[rev-vdW-DF2] NF3/Ru(0001), clean surface, 0.99 intact molecules per nm² (remark: at best metastable, as a reacted form is lower in r2SCAN+rVV10): shortest bond length between an N atom of the adsorbate and an Ru atom of the surface = 1.96 Å